khatyrkite (CuAl<sub>2</sub>), substitutional platinum impurity at the aluminum site (PtAl) by RPBE (remark: not checked against measurements) => relaxation volume -2.9 Å³, slope of the formation energy with tensile biaxial strain in the (001) plane -34 meV/%, slope of the formation energy with tensile strain under uniaxial stress along [100] -11 meV/%
one Cu atom on free-standing pristine monolayer 1T-ZrS2 by HSE06+rVV10 on r2SCAN+rVV10 geometries (remark: the same calculation in r2SCAN+rVV10 missed its lab check; may not be converged) => energy relative to the free atom (at the transition state for passing through) -0.13 eV
an extra Sb atom in amorphous SiO2, Fermi level at mid-gap by DD-PBE0 on r2SCAN geometries (remark: not checked against measurements; a learned potential made the glass) => most stable charge state 1 e
clean (111) surface of iridium, surface Ir atom (bonded to 9 Ir, and to O of the adsorbate; 0.1 Å above the adsorbate-free surface's top heavy atom; one of 6 alike) beside reacted O3 (split into O2 (on Ir) and O (on Ir)), coverage 0.98 per nm² by RPBE ΔSCF on r2SCAN+rVV10 geometries (remark: other products may be lower) => core-level Ir 4f7/2 binding energy (from the Fermi level, calibrated to one measured line) 60.58 eV, core-level Ir 4f7/2 binding-energy shift (relative to the substrate's own line) -0.22 eV
clean (100)-oriented TiN surface, reaction RuCp2 → C10H9Ru* + H* (by C-H scission, with the H going to the surface's N; RuCp2 = bis(cyclopentadienyl)ruthenium) at a full inhibitor layer of butanal (bound by butanal → C4H7O* + ½ H2; 5.6 per nm²), 1.78 nm² cell, gas at 10 Pa by transition-state theory on optB88-vdW//r2SCAN+rVV10 (remark: not checked against measurements; a spectator ligand has slipped on or left its metal; an unconfirmed saddle; the inhibitors move aside, over an unknown barrier; with estimated vibrations) => Arrhenius activation energy of the reaction from the adsorbed state (250 °C) 3.42 eV, log10 of the rate constant of the reaction from the adsorbed state in s⁻¹ (250 °C) -20.2, log10 of the reverse rate constant in s⁻¹ (250 °C) 11.9, log10 of the forward rate per site in s⁻¹, ignoring the reverse reaction (250 °C) -26.0
monoclinic HfO<sub>2</sub> (No. 14), ruthenium in an interstitial position (Ru<sub>i</sub>), charge +1, spin 1/2, about Ci symmetry, nucleus: Hf with 7 O at 2.03 to 2.28 Å, 3.3 Å from the atom with the most spin, mean of 2 alike by r2SCAN on HSE06 geometries => net spin on the atom (in its Voronoi cell) 0.000 electrons
GdScO<sub>3</sub> crystallized in a perovskite lattice, (001) film at -1% biaxial strain, space group P21/m, pseudocubic axes a ≤ b by DFT-PBEsol (remark: the same calculation in PBEsol on the r2SCAN+rVV10 structure missed its lab check) => optical permittivity along a 4.94, optical permittivity along b 4.67, optical permittivity along c 4.94
amorphous 1:3:2 indium-gallium-zinc oxide, Zn atom (bonded to 4 O; 3.35 Å from the defect) at an O vacancy holding one H (charge +1; as H on metal; the missing O was bonded to 3 Ga; nearest metals Ga at 1.7 Å, Ga at 1.9 Å, Ga at 2.0 Å, Zn at 3.5 Å and Zn at 3.5 Å) by LAK on r2SCAN geometries (remark: such values missed their lab check; a learned potential made the glass) => quadrupole coupling C_Q of ⁶⁷Zn 18.7 MHz
BN (F-43m), in tension along [110], other stresses relaxed by DFT-r2SCAN (remark: past the first instability in r2SCAN) => true tensile stress (at 15% tensile strain) 80.0 GPa, true tensile stress (at 17.5% tensile strain) 84.2 GPa, true tensile stress (at 20% tensile strain) 86.2 GPa, true tensile stress (at 22.5% tensile strain) 86.2 GPa, true tensile stress (at 25% tensile strain) 84.6 GPa, true tensile stress (at 27.5% tensile strain) 81.2 GPa
amorphous 3:1:1 indium-gallium-zinc oxide, O atom (bonded to 4 In; 3.53 Å from the defect) at interstitial H (charge +1; as a hydroxyl; nearest metals In at 2.6 Å, In at 2.7 Å, Zn at 2.9 Å, In at 2.9 Å and In at 3.1 Å) by DFT-r2SCAN (remark: not checked against measurements; a learned potential made the glass; without the cell's charged background, about 0.2 eV higher per unit of positive charge; with the core hole its sign may differ) => initial-state O 1s binding-energy shift (relative to its element's mean in the defect-free film) 0.14 eV, initial-state O 1s binding-energy shift (relative to the same atom without the defect) 0.05 eV
free-standing (100) slab of monoclinic (P21/c) Hf<sub>0.5</sub>Zr<sub>0.5</sub>O<sub>2</sub> with 6 cation layers, Hf and Zr in alternate planes, with 4 H2O taken up on each face per 27 Å² cell by r2SCAN+rVV10 (remark: not checked against measurements; some molecules are loosely bound and turn easily; sensitive to the arrangement of H; the k-mesh can miss a band edge) => electron affinity (from the bulk band edge, face with the higher vacuum level) 3.50 eV, electron affinity (from the bulk band edge, face with the lower vacuum level) 3.41 eV
InGaZnO<sub>4</sub> (No. 10), substitutional chromium impurity at the gallium site (CrGa), Ga and Zn ordered in rows, charge +1, spin 1, about Cs symmetry, nucleus: O with 1 Cr at 1.75 Å and 2 Zn at 2.04 Å, 1.75 Å from the atom with the most spin by DFT-HSE06 => principal ¹⁷O hyperfine value (smallest in size) 7.53 MHz, principal ¹⁷O hyperfine value (middle in size) 10.9 MHz, principal ¹⁷O hyperfine value (largest in size) -12.1 MHz, core-polarization part of the isotropic ¹⁷O hyperfine coupling -1.31 MHz